Simulation summary

Q: What does PBE0 give for the point defect S_{Cl} in Li2ZnCl4 (lithium zinc chloride) (I4_1/amd) (1 in 16)?
A: The calculated ε(lowest unoccupied) − ε(highest occupied) is 0.000 eV.

Task: estimate the rev-vdW-DF2 result for the point defect I_{Te} (next to 3 Bi and 3 Sn) in SnBiSbTe4 (R3m) (1 in 16).
Answer: calculated ε(lowest unoccupied) − ε(highest occupied) 0.000 eV

Q: What does r2SCAN+rVV10 give for the point defect Se_{i}^0 in HfSiSe (hafnium silicon selenide) (Pmmn) (under -1% of biaxial strain in the (100) plane, 24-atom cell)?
A: The calculated ε(lowest unoccupied) − ε(highest occupied) is 0.000 eV.

Task: estimate the rev-vdW-DF2 result for the point defect Bi_{Te} (site 1 of 3) in Mo4S2Se3Te3 (P3m1) (1 in 9).
Answer: calculated ε(lowest unoccupied) − ε(highest occupied) 0.000 eV